Computed values

Mo(110) on MoN-ended MoN(11−20) (δ-MoN structure) by r2SCAN+rVV10 -> work of separation 4.55 J/m², work of adhesion (at most twice the metal's surface energy) 4.55 J/m², contact angle 70 degrees, spacing 1.78 Å
cubic PbSe(110) grown on trigonal SiO2(01-11) by r2SCAN+rVV10 -> work of separation 0.26 J/m², shortest distance across 2.13 Å, interface dipole -0.93 eV
orthorhombic ZrGe2(010) grown on TiO2(112) (I4_1/amd) by r2SCAN+rVV10 (remark: this method failed a lab check: work of separation) -> work of separation 1.93 J/m²
cubic ErAs(100) grown on rhombohedral MoS2(0001) by r2SCAN+rVV10 -> shortest distance across 3.42 Å, interface dipole -0.54 eV